1. amorphous InGaZnO4 of low density (5.24 g/cm³), O atom (bonded to 2 Ga and 1 Zn; 3.45 Å from the defect) at an O vacancy (charge +2; the missing O was bonded to 2 Ga and 1 Zn; nearest metals Ga at 1.8 Å, Ga at 2.0 Å, Zn at 2.3 Å, Zn at 3.0 Å and Zn at 3.7 Å): LAK on r²SCAN geometries (remark: such values missed their lab check; a learned potential made the glass; includes a lasting rearrangement of the glass) C_Q(¹⁷O) -4.92 MHz
2. (101) surface of α-cristobalite SiO2 with a single-silanol density of 4.9 nm⁻², C atom (in C8H13HfO; bonded to 3 H and O) of the adsorbed product of the step O-H* + Hf(MeCp)2Me(OMe) → O-Hf(MeCp)Me(OMe)* + MeCpH, areal coverage of 0.61 per square nanometer: r²SCAN on r²SCAN+rVV10 geometries (remark: the product may have lower forms) Bader charge on C in the ground state 0.49 e, net Bader charge of the core-ionized carbon atom, core-hole charge included -0.53 e, ΔN_Bader of the adsorbate (core-hole state minus ground state, overestimates charge transfer) 0.07